First-principles data

* amorphous InGaZnO4 (cooled at 270 K/ps), O atom (bonded to 3 In and 1 Ga; 2.59 Å from the defect) at an O vacancy (charge 0; the missing O was bonded to 2 In, 1 Ga and 1 Zn; nearest metals Zn at 1.8 Å, In at 1.9 Å, In at 2.7 Å, Ga at 3.3 Å and Ga at 3.5 Å): HSE06 on r2SCAN geometries (remark: such values missed their lab check; a learned potential made the glass; includes a lasting rearrangement of the glass) quadrupole coupling C_Q of ¹⁷O 2.82 MHz